First-principles data

* amorphous InGaZnO4 of low density (4.75 g/cm³), O atom (bonded to 1 In and 2 Zn at 1.88 to 2.01 Å), defect-free, quenched sample 8: LAK on r2SCAN geometries (remark: such values missed their lab check; a learned potential made the glass) quadrupole coupling C_Q of ¹⁷O 4.56 MHz